ditantalum carbide (Ta2C) in No. 164, point defect Be_Ta; optB86b-vdW on r2SCAN geometries (remark: not checked against measurements); solution energy (against bulk Be and bulk Ta) 3.29 eV
silicon (100)-(2×1) surface with one NH2 group and one hydrogen atom per dimer and the groups lined up on one side of the row, band of the Si-H stretch of SiH bonded to three Si (one mode per cell) at the reacting site before the step N-H* + Hf(NEtMe)4 → N-Hf(NEtMe)3* + HNEtMe, lateral cell size 1.2 nm²; r2SCAN+rVV10; harmonic wavenumber 2123 cm-1; anharmonic wavenumber (Morse estimate) 2041 cm-1; harmonic wavenumber with D in place of H 1527 cm-1
4H-SiC in P63mc, B on Si's site next to Mg on Si's site, 4H polytype, charge 0, C1 symmetry, atom: the defect's B, with 4 C as neighbours; r2SCAN (remark: the ground state's spin is unsure); single-atom (Einstein) wavenumber (stiffest axis, with all other atoms held) 662 cm-1; single-atom (Einstein) wavenumber (middle axis, with all other atoms held) 612 cm-1; single-atom (Einstein) wavenumber (softest axis, with all other atoms held) 528 cm-1
tetragonal P42/nmc ZrO2 (100) film sandwiched between Rh(110) electrodes under short-circuit conditions, 8-cation-layer film on the polar-phase lattice, indexed pseudocubically, 4-fold axis in the plane parallel to the polar phase's long axis, fcc Rh coherently strained to the film, sharp interfaces, monodomain; r2SCAN+rVV10 (remark: not checked against measurements); lower principal strain of the electrode to fit the film (positive if tensile) -1.8 %; higher principal strain of the electrode to fit the film (positive if tensile) 0.0 %
HfZrO4 in P-1, P on O's site, an ordered alloy, on the 2i site with 1 Hf + 2 Zr + 1 O neighbours at a mean 2.20 Å, in the growth that favours it most, with chemical potentials relative to the elements of 0 eV for P and -3.99 eV for O; r2SCAN with HSE06 band edges (remark: not checked against measurements); formation energy with Fermi level at valence band top (charge -2) 13.16 eV
corundum (aluminium oxide), point defect Re_Al, total magnetization (μB): 2 for q = 0, 1 for q = -1; HSE06 (remark: such values missed their lab check); relaxation energy (charge 0, from the geometry of charge -1) 1.16 eV; Huang Rhys factor (charge 0, from the geometry of charge -1) 16; effective phonon energy (charge 0, along the 0/-1 configuration coordinate) 62 meV; relaxation energy (charge -1, from the geometry of charge 0) 1.08 eV; Huang Rhys factor (charge -1, from the geometry of charge 0) 15; effective phonon energy (charge -1, along the 0/-1 configuration coordinate) 59 meV
an extra B atom in amorphous Ti35Al15N50, mean over cells, without zero-point energy; RPBE on rescaled r2SCAN geometries (remark: not checked against measurements; the glass itself settled at a saddle, which makes this unsure; a cell of the glass isn't fully settled; the settled glass's own saddles weren't calculated, which makes the barrier unsure; for H in metallic glasses such barriers are mostly above the measured ones; a learned potential made the glass); activation energy of permeation (per atom, from α-rhombohedral B) 2.36 eV
InAl3As4 in P-43m, Hf on In's site, an ordered alloy; r2SCAN; Bader charge of the Hf atom (defect charge +1) 1.86 e
XeF2 adsorbed at the a-HfO2 surface with an F density of 6.7 per nm², undissociated, 0.84 molecules/nm²; rev-vdW-DF2//r2SCAN+rVV10 (remark: not checked against measurements; one small patch, and a learned potential made the glass; the surface is metastable, as it has a lower form; at best metastable, as a reacted form is lower in r2SCAN+rVV10); adsorption energy (negative if bound) -0.91 eV
Cu_Si substitutional defect at the coincidence-site interface of B20-type CoSi(001) and Ti-terminated TiN(111), A = 1.15 nm² per solute, coincidence lattice of 6:15 surface meshes, azimuthal rotation 0°, TiN strained by 1.5% and -2.4%; r2SCAN (remark: this method missed its lab check; an idealized interface, with no sites tried inside the TiN; r2SCAN probably overstates its magnetism; the host has moments that may be an artifact; the interface was relaxed in a higher electronic state; the conductor would break within itself first); Rice-Wang change in the work of separation per solute atom (negative if embrittling) (solute on the TiN fracture surface) 1.56 eV; change in the work of separation per area (solute on the TiN fracture surface) 0.22 J/m²
polar orthorhombic (Pca21) HfO2 with Ba on 3.12% of the cation sites and W on 3.12% of the cation sites, stress-free, one quasi-random Hf30BaWO64 cell, uniform polarization reversal through the tetragonal structure; r2SCAN+rVV10 (remark: the tetragonal structure is distorted); volume per cation site (at the transition state) 33.89 Å³; calculated band gap (at the transition state) 3.24 eV
amorphous SiO2 with a surface OH density of 4.1 nm⁻², band of the O-C stretch of CH3 bonded to O (mixed with the Si-O stretch of O bonded to C and Si; 3 modes per cell) at the reacting site after the step O-H* + Si(nPr)(OMe)3 → O-Si(OMe)3* + C3H8, lateral cell size 1.5 nm²; PBEsol (remark: such values missed their lab check in r2SCAN+rVV10; one small patch, and a learned potential made the glass; the product may have lower forms); harmonic wavenumber (intensity-weighted mean) 1085 cm-1
disilicon dinitride oxide (Si2N2O) in No. 36, sinoite, axes with c < b < a, shearing (001) in [010], with the rest of the stress tensor relaxed; RPBE (remark: not checked against measurements); engineering shear strain at the peak stress 21.9 %
a-InGaZnO (In:Ga:Zn = 1:3:6), Zn atom (bonded to 4 O; 3.41 Å from the defect) at an O vacancy with one H 2.9 Å away (charge -1; as H on metal; the missing O was bonded to 1 Ga and 2 Zn; the metals nearest to the vacant site are Ga at 1.5 Å, Zn at 1.7 Å, Zn at 1.8 Å, Zn at 2.7 Å and Ga at 3.3 Å); r2SCAN (remark: not checked against measurements; a learned potential made the glass; metals trap two of the electrons, and in HSE06 such forms are almost never as stable as charge +1; without the cell's charged background, about 0.2 eV higher per unit of positive charge; with the core hole its sign may differ); initial-state Zn 1s binding-energy shift (relative to its element's mean in the defect-free film) 0.60 eV; initial-state Zn 1s binding-energy shift (relative to the same atom without the defect) 0.14 eV
gallium(III) nitride (GaN), Fe_Ga-P_N, charge -1, spin 2, about Cs symmetry, nucleus: P with 3 Ga at 2.20 Å and 1 Fe at 2.25 Å, part of the defect, 2.25 Å from the atom with the most spin; HSE06 (remark: the isotropic part lacks core polarization); principal ³¹P hyperfine value (smallest in size) 52.5 MHz; principal ³¹P hyperfine value (middle in size) 52.7 MHz; principal ³¹P hyperfine value (largest in size) 64.6 MHz
reaction Ru(cymene)(chd)(g) + 21/2 CH3OH(g) → Ru(s) + 21/2 CO(g) + 16 CH4(g), chd: 1,3-cyclohexadiene, cymene: p-cymene; optB88-vdW//rev-vdW-DF2 (remark: this method missed its lab check, putting depositions too far uphill); electronic reaction energy -0.28 eV; reaction free energy with each gas at 1 bar (200 °C) -12.04 eV; reaction free energy with each gas at 1 bar (300 °C) -14.14 eV; reaction free energy with each gas at 1 bar (400 °C) -16.23 eV